Computed values

Formula & Case & Functional & Remark & Log10 of the uptake rate on Mo(110) over that on Si3N4 (150 °C) & Log10 of the uptake rate on Mo(110) over that on Si3N4 (250 °C) & Log10 of the uptake rate on Mo(110) over that on Si3N4 (350 °C) \\
\hline
bare Mo(110) versus amorphous Si3N4 with 4.3 NH2 and 4.3 NH per nm² & initial uptake of bis(ethylbenzene)molybdenum after the inhibitor bis(dimethylamino)dimethylsilane (100 Pa; a layer with a one-molecule gap in each cell wherever it stays), precursor at 10 Pa & transition-state theory on rev-vdW-DF2//r²SCAN+rVV10 (no better than guessing on published processes) & this method missed its lab check on sticking probabilities; first steps on ideal surfaces, not a film's selectivity; one patch of a glass that a learned potential made; the slab has a lower form; this approach missed its lab check on selectivity; uptake on Mo(110) may be too high; uptake on Si3N4 is rough & 19.3 & 16.9 & 15.3 \\